Simulation summary

## Ba2BiSbO6 (C2/m), +1% uniaxial strain along [100]
BLYP+D3 results
E(ε) − E(0): 0.721 meV atom⁻¹
σ (uniaxial, tension positive): 1.350 GPa